First-principles data

We ran r2SCAN with HSE06 band edges on Ni₂Si on top of Si(110), with W segregation (remark: this method failed its lab check) and found that its n-SBH is 0.46 eV and its p-SBH is 0.66 eV.
When orthorhombic TaNi₃(001) on top of cubic Mg₃NF₃(100) is calculated with r2SCAN+rVV10 with HSE06 band edges (remark: this method failed a lab check: a barrier's change between two metals on one substrate), the n-SBH is 2.45 eV and the p-SBH is 3.03 eV.
We ran r2SCAN with hybrid band edges on amorphous Y0.7Si0.3O1.41N0.16 on SiGe3 (remark: a learned potential made the glass; this method failed its lab check) and found that its conduction-band offset ΔEc (barrier for electrons) is 2.541 eV and its valence-band offset ΔEv (barrier for holes) is 2.35 eV.
We ran r2SCAN with HSE06 band edges on WSi2 on Si(001), with segregated Sb (remark: this method failed its lab check) and found that its n-SBH is 0.44 eV and its p-SBH is 0.68 eV.